- monoclinic ZrS3 [#11]: a photovoltaic cell's simulation (drift-diffusion, with HSE06's gap and AMSET on r²SCAN's bands) cell efficiency in sunlight 8.5 %, fill factor in sunlight 79 %, short-circuit current per watt in sunlight 95 mA/W, open-circuit voltage in sunlight 1.15 V
- orthorhombic GeS [#62], light: sun, lifetime: 1, gap: HSE06, bands: semilocal: a photovoltaic cell's simulation (drift-diffusion, with HSE06's gap and AMSET on r²SCAN's bands) cell efficiency in sunlight 9.2 %, open-circuit voltage in sunlight 0.90 V, short-circuit current per watt in sunlight 129 mA/W, fill factor in sunlight 79 %
- CdAlSbS [R3m]: a photovoltaic cell's simulation (drift-diffusion, with HSE06's gap and AMSET on r²SCAN's bands) cell efficiency in sunlight 4.2 %, fill factor in sunlight 56 %, short-circuit current per watt in sunlight 328 mA/W, open-circuit voltage in sunlight 0.23 V
- rhombohedral PbP2S6 [#146], light: sun, lifetime: 1, gap: G0W0, bands: semilocal: a photovoltaic cell's simulation (drift-diffusion, with G0W0's gap and AMSET on r²SCAN's bands) cell efficiency in sunlight 7.8 %, open-circuit voltage in sunlight 0.35 V, short-circuit current per watt in sunlight 346 mA/W, fill factor in sunlight 64 %